{"compound": "Ge1 V5", "space_group": "Cmmm", "system": "under 10 GPa pressure", "method": "hybrid DFT (HSE06)", "remark": "without LO-TO splitting", "maximum zone-center phonon frequency (no LO-TO splitting) [cm^-1]": 370}